Calculated properties

At the vdW-DF2 level, Sr₂SI₂ [P3̄m1] shows an atomic volume of 39.8 Å³ per atom.

According to HSE06 hybrid DFT, Cu2ZnGeTe4 [I-4] (-1.5% biaxial strain in the (001) plane) has an atomic volume of 27.1 Å³ per atom.

At the PET-OMat-S (machine-learned potential) level, the calcium ruthenium antimonide CaRu₂Sb₂ [I4/mmm] shows an atomic volume of 22.2 Å³ per atom.

At the rVV10 level, the thallium bismuth antimonide Tl₄BiSb₃ [I4/mmm] shows an atomic volume of 31.5 Å³ per atom.

According to PET-OMat-S (machine-learned potential), Zr₂PdAl₃ intermetallic [R3̄m] has an atomic volume of 17.5 Å³ per atom.

At the r2SCAN meta-GGA level, Pd₂Cu₂InSn intermetallic [I4mm] (biaxially strained by +1.6% in the (110) plane) shows an atomic volume of 16.9 Å³ per atom.

According to HSE06+D3(BJ), ZrSn₂S₃Se₃ [P3m1] (biaxially strained by -0.5% in the (0001) plane) has an atomic volume of 22.9 Å³ per atom.

According to DFT (PBEsol), In3Ga2Sb5 [Cm] has an atomic volume of 32.1 Å³ per atom.

At the r2SCAN+SOC level, CuZrGe [I4/mmm] shows an atomic volume of 16.3 Å³ per atom.

At the r2SCAN meta-GGA level, AgAlSiSe₄ [I4̄] shows an atomic volume of 25.5 Å³ per atom.

At the DFT-LDA level, the indium gallium phosphide In₂GaP₃ [I4̄m2] (biaxially strained by -2.25% in the (001) plane) shows an atomic volume of 22.5 Å³ per atom.

According to SevenNet-0 (machine-learned potential), the cobalt silicide CoSi [Pnma] (+1% strain applied along the [010] axis) has an atomic volume of 11.8 Å³ per atom.

According to HISS, the iron zinc silicide Fe₆ZnSi [P4/mmm] has an atomic volume of 12.7 Å³ per atom.

At the DFT (PBEsol) level, Mn₂CoAl intermetallic [F4̄3m] (remark: doubtful) shows an atomic volume of 11.2 Å³ per atom.

According to rVV10, the nickel indium tin antimonide Ni₂In₂SnSb [P4̄m2] has an atomic volume of 21.4 Å³ per atom.

At the TPSS level, Ru₂SiGe₃ [P3m1] shows an atomic volume of 16.8 Å³ per atom.

At the MACE-MPA-0 (machine-learned potential) level, the cesium silver chloride Cs₂AgCl₇ [I4/mmm] shows an atomic volume of 34.1 Å³ per atom.

At the r2SCAN meta-GGA level, TiTaCu2 [P-6m2] shows an atomic volume of 14.8 Å³ per atom.

At the BEEF-vdW level, the magnesium zinc sulfide MgZnS₂ [Cm] shows an atomic volume of 21.8 Å³ per atom.

According to PET-MAD-S 1.6 (machine-learned potential), CdZn3S3Te [P3m1] (+0.75% uniaxial strain along [1-100]) has an atomic volume of 23.2 Å³ per atom.

According to SevenNet-0 (machine-learned potential), K3NaS2 [P-4m2] has an atomic volume of 32.0 Å³ per atom.

According to r2SCAN meta-GGA, WMo₅ intermetallic [Cmmm] has an atomic volume of 15.7 Å³ per atom.

According to r2SCAN meta-GGA, BaSr₃SiGe₃ [Pmm2] has an atomic volume of 29.6 Å³ per atom.

At the r2SCAN meta-GGA level, Hg2Mg2Se3Te [P-4m2] (-0.8% biaxial strain in the (100) plane) shows an atomic volume of 29.0 Å³ per atom.